r²SCAN run on Nd4Rh2Hg5 (space group P2/m) finished: density = 10.72 g/cm³, energy above competing phases = 8 meV/atom, states at Fermi level = 0.66 per eV per atom
r²SCAN+rVV10 run on ordered CoSeI0.5Cl0.5 (space group Pmm2) finished: density = 5.66 g/cm³, energy above competing phases = 107 meV/atom, cohesive energy = 3.43 eV/atom
r²SCAN run on RbNa2NbO4 (space group I-42m) finished: density = 3.58 g/cm³, energy above competing phases = 23 meV/atom, cohesive energy = 4.97 eV/atom
r²SCAN run on orthorhombic perovskite MgGeO3 finished: density = 5.25 g/cm³, energy above competing phases = 100 meV/atom, cohesive energy = 5.07 eV/atom [measured: MgGeO3 (ilmenite, R-3): density = 4.97 g/cm³]
r²SCAN run on Cu2SnSe2S (space group Cc) finished: density = 5.46 g/cm³, cohesive energy = 3.55 eV/atom, states at Fermi level = 0.007 per eV per atom
rev-vdW-DF2 run on Th2N2Te (space group I4/mmm) finished: density = 9.44 g/cm³, energy above competing phases = -323 meV/atom [measured: density = 9.44 g/cm³ ((Na0.25Bi0.75)2O2Cl type, X-ray density)]
r²SCAN run on Mg2CoNb2O8 (space group C2/c) finished: density = 4.89 g/cm³, energy above competing phases = 36 meV/atom, cohesive energy = 6.05 eV/atom
r²SCAN run on CsMgNbO4 (space group F-43m) finished: density = 3.20 g/cm³, energy above competing phases = 52 meV/atom, cohesive energy = 5.63 eV/atom
r²SCAN run on Ru7Ge (space group Cmmm) finished: density = 11.82 g/cm³, energy above competing phases = 147 meV/atom, cohesive energy = 5.92 eV/atom, states at Fermi level = 0.78 per eV per atom
r²SCAN+rVV10 run on Sc2TlC (space group P63/mmc) finished: density = 6.90 g/cm³, energy above competing phases = -3 meV/atom, cohesive energy = 5.28 eV/atom, states at Fermi level = 0.24 per eV per atom
r²SCAN run on CaCoSiN (space group P4/nmm) finished: density = 4.22 g/cm³, energy above competing phases = 20 meV/atom, cohesive energy = 4.98 eV/atom, states at Fermi level = 0.20 per eV per atom
r²SCAN run on In2ZrSe3 (space group P21/m) finished: density = 5.42 g/cm³, energy above competing phases = 39 meV/atom, cohesive energy = 3.99 eV/atom
r²SCAN run on Sc3PtCu2 (space group P-3m1) finished: density = 7.36 g/cm³, energy above competing phases = -8 meV/atom, cohesive energy = 4.92 eV/atom, states at Fermi level = 0.54 per eV per atom
r²SCAN run on Cr2VTe4 (space group C2/m) finished: density = 6.30 g/cm³, energy above competing phases = 2 meV/atom, cohesive energy = 3.47 eV/atom, states at Fermi level = 0.33 per eV per atom
r²SCAN run on ZrSi2-type LuGe2 finished: density = 8.88 g/cm³, energy above competing phases = 8 meV/atom, cohesive energy = 4.62 eV/atom, states at Fermi level = 0.37 per eV per atom
r²SCANh run on KTbZnTe3 (space group Cmcm) finished: density = 5.32 g/cm³, energy above competing phases = 18 meV/atom
r²SCAN run on AgCdAlTe3 (space group Cm) finished: density = 5.41 g/cm³, energy above competing phases = 20 meV/atom, cohesive energy = 2.85 eV/atom
r²SCAN run on CdBeS2 (space group I-42d) finished: density = 4.04 g/cm³, energy above competing phases = 35 meV/atom, cohesive energy = 3.67 eV/atom
r²SCAN+rVV10 run on Mg(SH)I (space group P63mc) finished: density = 3.37 g/cm³, energy above competing phases = 20 meV/atom, cohesive energy = 3.11 eV/atom
r²SCAN run on AgMgInSe3 (space group Cm) finished: density = 4.88 g/cm³, energy above competing phases = 19 meV/atom, cohesive energy = 3.26 eV/atom
r²SCAN run on dolomite CaMg(CO3)2 finished: density = 2.88 g/cm³, energy above competing phases = -6 meV/atom, cohesive energy = 5.93 eV/atom [measured: density = 2.87 g/cm³ (dolomite)]
r²SCAN run on BaRhP (space group P213) finished: density = 6.56 g/cm³, energy above competing phases = -122 meV/atom, cohesive energy = 4.75 eV/atom, states at Fermi level = 0.27 per eV per atom
r²SCAN run on Sc2Zr5O13 (space group P1) finished: density = 5.46 g/cm³, energy above competing phases = 37 meV/atom, cohesive energy = 7.41 eV/atom [measured: Sc2Zr5O13 (R-3): density = 5420 kg/m³]
r²SCAN+rVV10 run on CdI2-type HfS2 finished: density = 6.02 g/cm³, energy above competing phases = -87 meV/atom, cohesive energy = 6.10 eV/atom [measured: density = 6.03 g/cm³]
r²SCAN run on corundum-type Mg4Ta2O9 finished: density = 6.22 g/cm³, energy above competing phases = -24 meV/atom, cohesive energy = 6.31 eV/atom
optB86b-vdW run on Ag4SnSe5 (space group I4/m) finished: density = 7.31 g/cm³, energy above competing phases = 17 meV/atom, states at Fermi level = 0.49 per eV per atom
r²SCAN run on Y6PtS5 (space group C2/m) finished: density = 5.62 g/cm³, energy above competing phases = -15 meV/atom, cohesive energy = 5.88 eV/atom, states at Fermi level = 0.27 per eV per atom
r²SCAN run on Ca2Ge3O8 (space group C2/m) finished: density = 4.66 g/cm³, energy above competing phases = 15 meV/atom, cohesive energy = 5.30 eV/atom
r²SCAN+rVV10 run on SrZnOSe (space group P63mc) finished: density = 5.06 g/cm³, energy above competing phases = 3 meV/atom, cohesive energy = 4.32 eV/atom
r²SCAN run on Ni2PdSe2 (space group I4/mmm) finished: density = 8.10 g/cm³, energy above competing phases = 19 meV/atom, cohesive energy = 3.98 eV/atom, states at Fermi level = 0.57 per eV per atom
r²SCAN run on GaTi4S8 (space group F-43m) finished: density = 3.44 g/cm³, energy above competing phases = -8 meV/atom, cohesive energy = 4.94 eV/atom, states at Fermi level = 0.20 per eV per atom
r²SCAN run on Ti6TaRh5 (space group Pmmm), treated as non-magnetic finished: density = 8.98 g/cm³, cohesive energy = 5.95 eV/atom, states at Fermi level = 0.967 per eV per atom